Q: What does DFT (r2SCAN) give for FeLa$_2$O$_6$Rh (P2$_1$/c) (start: r²SCAN)?
A: The starting DFT (r2SCAN) gap for G0W0 is 1.15 eV.

Q: What does DFT (r2SCAN) give for B$_2$O$_6$V$_3$ (Pnnm) (start: r²SCAN)?
A: The starting DFT (r2SCAN) gap for G0W0 is 2.01 eV.

Task: estimate the derived from DFT (r2SCAN) result for N$_5$Na$_3$Si$_3$ (Cm).
Answer: starting DFT (r2SCAN) gap for G0W0 2.95 eV

Q: What does DFT (r2SCAN) give for double perovskite Ca$_2$FeO$_6$Os (start: r²SCAN)?
A: The starting DFT (r2SCAN) gap for G0W0 is 0.99 eV.